Computed values

1. Mg$_{2}$Cd$_{2}$HgSe$_{5}$ in Imm2: HISS calculated band gap 2.26 eV
2. CsH2I in Pmmn, +2.4% biaxial strain in the (001) plane, other dimensions held: evGW@r2SCAN calculated band gap 7.86 eV
3. NaBiHf$_{2}$O$_{6}$ in Imm2, -1% uniaxial strain along [001]: GW (G₀W₀@r2SCAN) calculated band gap 4.25 eV
4. La$_{4}$RuCu in Cmmm, on the lattice of La4RuIr: HSE calculated band gap 0.00 eV
5. PdInO$_{2}$ in R$\bar{3}$m: HSE calculated band gap 0.00 eV
6. Cd$_{2}$Be$_{3}$STe$_{4}$ in R3m: optPBE-vdW calculated band gap 0.52 eV
7. BeZnSe$_{2}$ in Pna2$_{1}$, at 1.5 GPa: HSE calculated band gap 3.78 eV
8. CaRuNiO$_{6}$ in P312, on the lattice of BaRuNiO6: PBEsol+DMFT calculated band gap 0.00 eV
9. Li2Ga2S3Se in C2, +6.75% shear strain between [001] and [010]: GGA-PBEsol calculated band gap 2.72 eV
10. Ti$_{2}$Mo in I4/mmm: vdW-DF-cx calculated band gap 0.00 eV
11. Nb6C2ON3 in Cm, -2.4% biaxial strain in the (001) plane: GGA-PBEsol calculated band gap 0.00 eV
12. layered hexagonal MgMoN$_{2}$, at 3 GPa: B3PW91 calculated band gap 1.74 eV